First-principles data

* PbSn2Si [P-6m2, #187], with the lattice vectors of Sn2GeSi: r2SCAN mean distance to the nearest neighbour 2.565 Å, mean distance from the Pb site to its 4 nearest neighbours 2.722 Å
* AuVHf2 [P4/mmm, #123]: SevenNet-0 (machine-learned potential) elastic constant C44 31.08 GPa, Poisson's ratio (Hill average) 0.394, longitudinal speed of sound in a polycrystal 3.752 km/s, transverse speed of sound in a polycrystal 1.568 km/s, elastic Debye temperature 198.6 K
* AuNi4 [C2/m, #12]: r2SCAN density of states within about 0.2 eV of the Fermi level 1.142 states/eV per atom, spin polarisation near the Fermi level -74.80 %, largest spin moment on one atom 0.829 μB
* CoIrMoW [Pmmm, #47]: r2SCAN volume 13.9 Å³ per atom
* Hf4N [Cmmm, #65]: r2SCAN density 13.05 g/cm³, mean distance to the nearest neighbour 2.228 Å, lattice constant a 7.478 Å, lattice constant b 7.599 Å, lattice constant c 3.261 Å, mean distance from the Hf site to its first shell of neighbours 2.233 Å
* GaAgRhMg [F-43m, #216]: PBEsol (remark: without LO-TO splitting) highest zone-center phonon frequency 284 cm⁻¹
* AuSc3 [Pm-3n, #223]: r2SCAN density of states within about 0.2 eV of the Fermi level 1.016 states/eV per atom
* In2SiGeO7 [Imma, #74]: PBEsol elastic Debye temperature 577.8 K
* W3Nb2Ta [P4/mmm, #123]: SG4 density of states within about 0.4 eV of the Fermi level 0.714 states/eV per atom
* In2Pt3Te2 [R-3m, #166]: vdW-DF3-opt1 density of states within about 0.2 eV of the Fermi level 0.395 states/eV per atom
* Ca5SrP3At3 [Cm, #8], at p = 6 GPa: DD-r2SCANH+SOC theoretical band gap 2.36 eV
* Mo3PtSe8 [R-3]: PBEsol density of states within about 0.4 eV of the Fermi level 0.561 states/eV per atom, spin polarisation near the Fermi level -20.00 %, shear modulus (Hill average) 61.77 GPa, Young's modulus (Hill average) 159.4 GPa, elastic constant C11 201.7 GPa, elastic constant C12 86.85 GPa
* Mo4Re2TaTi [R-3m, #166]: PET-MAD-S 1.6 (machine-learned potential) volume 15.6 Å³ per atom
* NbTa6 [R-3, #148]: MACE-MPA-0 (machine-learned potential) volume 18.3 Å³ per atom
* AlNaSe2 [C2/c, #15], under biaxial strain of +1.6% in the (001) plane, other dimensions fixed: HISS theoretical band gap 4.02 eV
* CdAu2GeSe2S2 [P1, #1]: r2SCAN mean electron effective mass 0.52 electron masses
* BVO4 [I41/amd]: DSH theoretical smallest direct gap 2.659 eV
* AlAuNi2 [P4/mmm, #123]: PBEsol elastic constant C33 267.3 GPa, elastic constant C44 127.4 GPa, Poisson's ratio (Hill average) 0.299, longitudinal speed of sound in a polycrystal 5.278 km/s, transverse speed of sound in a polycrystal 2.826 km/s, elastic Debye temperature 403.6 K
* SnGaYLa [Amm2, #38]: MACE-MPA-0 (machine-learned potential) volume 28.0 Å³ per atom
* ordered Al0.5In0.5P0.25As0.75 [C2/m, #12], biaxially strained by +1.2% in the (001) plane: HSE06 theoretical band gap 0.00 eV
* Ga2PdHf [P4/mmm, #123]: SCAN theoretical band gap 0.00 eV
* L12 CuPd3: r2SCAN density of states within about 0.4 eV of the Fermi level 0.912 states/eV per atom
* CoSrS2O8 [C2/m, #12]: r2SCAN+rVV10 formation energy -1.97 eV per atom
* Ta4MoPd [P4/mmm]: PBEsol elastic constant C33 266.6 GPa, elastic constant C44 84.77 GPa, Drude plasma energy (mean over directions) 4.877 eV, Drude plasma energy (in the basal plane) 5.092 eV, Drude plasma energy (along c) 4.417 eV, resistivity times mean free path, ρλ (mean over directions) 9.866 10⁻¹⁶ Ω m²
* TaMoPt2 [Pmmm]: r2SCAN formation energy -0.51 eV per atom
* Mg3SSeTe [Cm, #8]: r2SCAN hole mass (harmonic mean over directions) 0.700 m_e
* InPt6Si [P4/mmm, #123]: LDA density of states within about 0.2 eV of the Fermi level 0.521 states/eV per atom
* CuIrMg4 [I422, #97]: HSE12s theoretical band gap 0.00 eV
* Ni2ZnSb [Fm-3m, #225]: HSE06 formation energy -0.22 eV per atom
* ordered AuIn0.5Ga0.5Te2 [I-42m, #121]: vdW-DF2 formation energy -0.23 eV per atom
* SnBaLi2O4 [I-42m, #121]: PBEsol lowest optical phonon at the zone centre (negative if imaginary) 131.7 cm⁻¹, mean electronic relative permittivity 3.805, long-wavelength refractive index (mean over directions) 1.951, birefringence (extraordinary less ordinary index) 0.043
* MnTa2 [P2_1/m, #11]: HISS lowest optical phonon at the zone centre (negative if imaginary) 78.46 cm⁻¹